Calculated properties

monoclinic ordered Hf0.75Zr0.25O2 (space group C2/c, no. 15) | PBE | ΔHf -3.42 eV per atom
NiMnSb (space group I-4m2) | SCAN (remark: not the ground state; doubtful: it includes the strain energy of another functional's geometry) | ΔHf -0.33 eV per atom
GeCO4 (space group C2) | SevenNet-l3i5 (machine-learned potential) | ΔHf -1.30 eV per atom
LaY2LuO6 (space group Cm) | MACE-MPA-0 (machine-learned potential) | ΔHf -3.65 eV per atom
trigonal ZrTiTaN3 (space group P3m1, no. 156) | PBE | ΔHf -1.45 eV per atom
Pb2TiNbO6 (space group P4/mmm) | AM05 (remark: doubtful: it includes the strain energy of another functional's geometry) | ΔHf -2.22 eV per atom
rhombohedral Y3Fe2In7 (space group R-3m, no. 166) | PBE | ΔHf -0.13 eV per atom
GaAlPSb (space group P3m1) | PW91 (remark: doubtful: it includes the strain energy of another functional's geometry) | ΔHf -0.30 eV per atom
Li4YNbN4 (space group P2/m) | PBEsol | ΔHf -1.06 eV per atom
rhombohedral RhCo3 (space group R-3m, no. 166) | vdW-DF-cx (remark: doubtful: it includes the strain energy of another functional's geometry) | ΔHf 0.10 eV per atom
trigonal ordered Cd0.5Hg0.5Te (space group P3m1, no. 156) | PBE | ΔHf -0.30 eV per atom
InAl5N6 (space group R32) | PET-OMAD-S+D3(BJ) (machine-learned potential) | ΔHf -1.16 eV per atom
tetragonal Ca2BiTaO6 (space group I4/m, no. 87) | LDA | ΔHf -2.81 eV per atom
rhombohedral In2GaAlAs4 (space group R3m, no. 160) | PBEsol | ΔHf -0.25 eV per atom
rhombohedral ZrSi3N4 (space group R-3m, no. 166) | SevenNet-l3i5 (machine-learned potential) | ΔHf -0.42 eV per atom
tetragonal Pb3HfZrO7 (space group I4mm, no. 107) | MACE-MPA-0 (machine-learned potential) | ΔHf -2.37 eV per atom